Calculated properties

Task: estimate the BLYP result for the (110) surface plane of W3MoCr2 [No. 123] (film thickness 4.3 Å).
Answer: workfunction 3.9 eV

Q: What does r2SCAN give for the (101) surface of NbCrN [P4/nmm] (5.5 Å film)?
A: The workfunction is 4.2 eV.

Task: estimate the BEEF-vdW result for the (110) surface plane of Pt3Cu2 [No. 83] (film thickness 17.2 Å).
Answer: workfunction 5.1 eV

Q: What does HSE06 give for a (10-10)-oriented slab of Ni2InGa2 (ca. 11 Å thick, in the ordered crystal's own setting, outermost Ga sites occupied by Zn)?
A: The workfunction is 4.5 eV.

Task: estimate the LDA result for a free-standing 2D crystal of ZrSeTe [No. 12] (1-layer slab).
Answer: workfunction 5.2 eV

Task: estimate the PBEsol result for the (110) surface plane of TaMo8 [No. 139] (film thickness 20.0 Å).
Answer: workfunction 4.6 eV

Q: What does HISS give for the (11-20) surface plane of BaAgZn2 [No. 160] (film thickness 9.0 Å)?
A: The workfunction is 3.0 eV.

Task: estimate the SG4 result for the (100) surface plane of In3AsSb2 [No. 12] (film thickness 9.1 Å).
Answer: workfunction 4.2 eV

Task: estimate the LDA result for the (010) surface plane of HfZr2N [No. 71] (film thickness 8.8 Å).
Answer: workfunction 3.1 eV

Q: What does HSE06 give for the (010) surface plane of MnNi5 [No. 65] (film thickness 20.9 Å) (remark: doubtful)?
A: The workfunction is 4.1 eV.

Task: estimate the PBEsol+SOC result for the (100) surface plane of Sc4FeCo3 [No. 139] (film thickness 4.3 Å).
Answer: workfunction 3.2 eV

Q: What does MS1 give for the (001) surface of Rh4InSn6 [I-42m] (14.5 Å film)?
A: The workfunction is 4.6 eV.

Q: What does HSE06 give for the (001) surface plane of Zr2Pd2Au [No. 63] (film thickness 7.3 Å)?
A: The workfunction is 3.9 eV.

Q: What does HSE06 give for the (10-10) surface plane of Y3NiZn2Al3 [No. 189] (film thickness 12.0 Å)?
A: The workfunction is 3.0 eV.

Task: estimate the PBEsol+SOC result for the (100) surface plane of Pr2Pt2In [No. 127] (film thickness 3.9 Å).
Answer: workfunction 2.4 eV

Q: What does r2SCAN give for the (100) surface plane of CaMg2Cu4 [No. 139] (film thickness 6.6 Å)?
A: The workfunction is 4.1 eV.

Task: estimate the HSE06 result for the (10-10) surface of Sc2ZrAl6 [P6/mmm] (13.3 Å film).
Answer: workfunction 4.3 eV

Q: What does PBEsol give for the (110) surface plane of IrNi3B2 [No. 12] (film thickness 10.1 Å)?
A: The workfunction is 5.2 eV.

Task: estimate the r2SCAN result for the (110) surface plane of Ti3MoGa2 [No. 123] (film thickness 11.3 Å).
Answer: workfunction 4.5 eV

Q: What does PBEsol+D3(BJ) give for the (100) surface of In2BiO5 [C2/c] (10.3 Å film) (remark: doubtful: the cell's symmetry or starting geometry may have kept it from a lower structure)?
A: The workfunction is 5.6 eV.

Q: What does r2SCAN give for the (100) surface of LaTiPt2Zn [I-4m2] (4.0 Å film)?
A: The workfunction is 3.7 eV.

Task: estimate the PBEsol result for the (11-20) surface plane of Hf2VCN2 [No. 156] (film thickness 4.7 Å).
Answer: workfunction 3.5 eV

Q: What does v2-sregTM give for a (101)-oriented slab of BaMg (roughly 12 Å in thickness, outermost Ba sites occupied by Sr)?
A: The workfunction is 2.8 eV.

Task: estimate the HSE06 result for the (010) surface plane of Ti2TaNb3 [No. 2] (film thickness 10.7 Å).
Answer: workfunction 3.6 eV